DFT results

| crystal | space group | system | method | ΔE_sub [eV] |
|---|---|---|---|---|
| NbCrN | P4/nmm | In substituting for Cr, 1 in 8 | r²SCAN | 2.41 |